{"compound": "fluorinated α-Al2O3(0001), with 15.3 bridging F per nm²", "system": "recoil ejection of F from the surface, kick 50° from the outward normal at a random open azimuth to the F atom, which has 2 F-Al bonds to the surface and is outermost, 1.37 nm² cell at 0 K, one trajectory after a recoil of 13.18 eV", "method": "r2SCAN molecular dynamics", "pull-back force on F at 67.16 fs [eV/Å]": 0.27}
{"compound": "bare m-HfO2(-111) surface with HF added (1.5 per nm²)", "system": "recoil ejection of F from the surface, single trajectory, F bonded to 1 surface Hf atom and 0.07 Å lower than the highest atom, given 8.014 eV of kinetic energy along the outward normal, 1.31 nm² supercell, T = 0 K", "method": "r2SCAN molecular dynamics", "pull-back force on F at 6.14 fs [eV/Å]": 2.94, "pull-back force on F at 12.94 fs [eV/Å]": 2.34, "pull-back force on F at 19.26 fs [eV/Å]": 1.78, "pull-back force on F at 27.61 fs [eV/Å]": 1.19, "pull-back force on F at 36.56 fs [eV/Å]": 0.82, "pull-back force on F at 45.56 fs [eV/Å]": 0.59}